{"compound": "calcium molybdate", "space_group": "I41/a", "system": "at p = 16 GPa", "method": "HSE", "remark": "doubtful", "reciprocal of the direction-averaged inverse hole effective mass [m0]": 1.911}